the gas-phase reaction CH3NCHC(CH2)OH → CH2CCHNCH2 + H2O; r2SCAN-D4//PBE0-D3(BJ) (remark: the same calculation in ωB97M-V missed its lab check on main-group barriers); one-step enthalpy of activation, 298 K: 320.4 kJ mol⁻¹
gas-phase reaction Si(NMe2)3(NEt2) → Si(NHEt)(NMe2)3 + C2H4; ωB97M(2)//PBE0-D3(BJ) (remark: not checked against measurements); Δ‡H at 298 K (one step): 284.5 kJ mol⁻¹
the gas-phase reaction BH2OH → BHO + H2; ωB97M-V//PBE0-D3(BJ) in PySCF (remark: this method missed its lab check on main-group barriers); one-step enthalpy of activation, 298 K: 234.5 kJ mol⁻¹
Ru(CO)$_{4}$ + CH$_{3}$OH → RuH(CH$_{3}$O)(CO)$_{4}$ (gas phase, oxidative addition); r2SCAN-D4//ωB97X-D3(BJ) (remark: the same calculation in ωB97M-V missed its lab check on activation energies); activation enthalpy at 298 K relative to the separated reactants on the singlet surface: 51.1 kJ mol⁻¹
gas-phase reaction HfCpCl3 + SiH(OSiH3)3 → HfHCl3 + Si(OSiH3)3(cyclo[CHCHCHCHCH]), second reactant: a molecular model of a hydride; surface modeled: silica; r2SCAN-D4//ωB97X-D3(BJ) (remark: not checked against measurements; the saddle lies below the separated products; another of the model's groups binds in the highest saddle, which may lie too low); activation enthalpy at 298 K relative to the separated reactants on the singlet surface: 123.7 kJ mol⁻¹
the gas-phase reaction AsH2(vinyl) → AsH3 + C2H2; ωB97M-V//PBE0-D3(BJ) (remark: not checked against measurements); Δ‡H at 298 K (one step): 364.9 kJ mol⁻¹; ΔG‡ (298 K, 1 bar), one step: 366 kJ mol⁻¹; ΔG‡ (500 K, 1 bar), one step: 366 kJ mol⁻¹; ΔG‡ (700 K, 1 bar), one step: 366 kJ mol⁻¹
gas-phase formation of Ti(OOH)Cl$_{3}$ and HCl from TiCl$_{4}$ and H$_{2}$O$_{2}$ by protonolysis; PW6B95-D3(BJ)//ωB97X-D3(BJ) (remark: the same calculation in ωB97M-V missed its lab check on activation energies); activation enthalpy at 298 K relative to the separated reactants on the singlet surface: 25.6 kJ mol⁻¹
the gas-phase oxidative addition IrCl(CO)2 + NH3 → IrH(NH2)Cl(CO)2; CCSD(T)//ωB97X-D3(BJ) (remark: the same calculation in ωB97M-V missed its lab check on activation energies; its basis overbinds saddles with such heavy atoms, so the barrier is probably too low); activation enthalpy at 298 K relative to the separated reactants on the singlet surface: 10.2 kJ mol⁻¹
gas-phase reaction Si(NCO)4 + NH3 → Si(NCO)3(NH2) + HNCO; r2SCAN-D4//PBE0-D3(BJ) (remark: not checked against measurements; the barrier from the reactants' complex may be much higher); one-step enthalpic barrier at 298 K, measured from the isolated reactants: 95.1 kJ mol⁻¹
gas-phase reaction ZnMe(vinyl) → ZnHMe + C2H2; ωB97M(2)//PBE0-D3(BJ) (remark: not checked against measurements); Δ‡H at 298 K (one step): 238.0 kJ mol⁻¹
the gas-phase reaction Nb(NMe2)5 + HF → NbF(NMe2)4 + HNMe2; PBE0-D3(BJ) (remark: not checked against measurements; the reactants first form a complex; the barrier from the reactants' complex may be much higher); one-step enthalpic barrier at 298 K, measured from the isolated reactants: -47.7 kJ mol⁻¹; S(TS) − ΣS(separated reactants) at 298 K and 1 bar, one step: -137 J/(mol K)
gas-phase reaction PtO2 → Pt + O2; rev-vdW-DF2//PBE0-D3(BJ) (remark: the same calculation in ωB97M-V missed its lab check on main-group barriers); one-step enthalpy of activation, 298 K: 398.7 kJ mol⁻¹
gas-phase reaction Hf(CH3O)3Cp + B(OH)(OSiH3)2 → Hf(OB(OSiH3)2)(CH3O)2Cp + CH3OH, second reactant: a molecular model of boron's hydroxyl; surface modeled: silica; r2SCAN-D4//ωB97X-D3(BJ) (remark: not checked against measurements; the saddle lies below the separated products); activation enthalpy at 298 K relative to the separated reactants on the singlet surface: -26.9 kJ mol⁻¹
the gas-phase ligand exchange WO2Cl2 + SiH3N(CH3)2 → WO2(N(CH3)2)Cl + SiH3Cl; PBE0-D3(BJ)//ωB97X-D3(BJ) (remark: not checked against measurements); activation enthalpy at 298 K relative to the separated reactants on the singlet surface: 7.2 kJ mol⁻¹
gas-phase reaction SnH3(SMe) → SnH2 + MeSH; CCSD(T)//PBE0-D3(BJ) (remark: not checked against measurements); Δ‡H at 298 K (one step): 170.4 kJ mol⁻¹
gas-phase reaction Hf(OMe)3(OEt) → HfH(OMe)3 + MeCHO; CCSD(T)//ωB97M-V (remark: not checked against measurements; the saddle lies below the separated products); Δ‡H at 298 K (one step): 210.3 kJ mol⁻¹